According to DFT-PBE, rhombohedral NbHfCN in R3m (under uniaxial strain of -1% in the [0001] direction) has a mean transverse strain ε_trans of 0.267 %.
At the MACE-MPA-0+D3(BJ) (machine-learned potential) level, orthorhombic CdSSe4 in Pmn2_1 (under uniaxial strain of +0.8% in the [100] direction) shows an atomic volume of 31.4 Å³/atom.